Compound & Case & Functional & Remark & Result \\
\hline
pristine tungsten (110) substrate & surface W atom (bonded to 10 W, and to 2 C and Ru of the adsorbate; level with the adsorbate-free surface's top heavy atom; one of 2 alike) beside intact adsorbed (benzene)(1,3-cyclohexadiene)ruthenium, at a coverage of 0.88/nm² & PBEsol ΔSCF on r2SCAN+rVV10 geometries & its lab check passed, but had no case like this; partly dissociated, with a bond stretched by over 18% & W 4f7/2 BE (vs. E$_F$, one-point calibration to experiment) 31.20 eV; tungsten 4f7/2 core-electron binding energy shift (ΔCEBE) from the same level in the substrate -0.19 eV \\
W(110)/a-Al$_2$O$_3$/W(110) stack with 6.2 extra O atoms per nm² & W atom (bonded to 1 H at 1.76 Å and 10 W at 2.62 to 3.21 Å; bonded to the added H; in the electrode's outer plane) at H on O's site (1.5 Å into the amorphous Al2O3 from the electrode's outer plane) in a stack & LAK ΔSCF on r2SCAN geometries & atoms' shifts narrowly missed their lab check; one small model of the interface; the stack has a lower, rebuilt form; includes a wider rearrangement of the stack; atoms move off their sites & W 4f7/2 core-electron binding energy (CEBE) from the Fermi level, with one-line calibration to experiment 30.53 eV; W 4f core-electron binding energy (CEBE) minus its mean inside the electrode without the defect -0.66 eV \\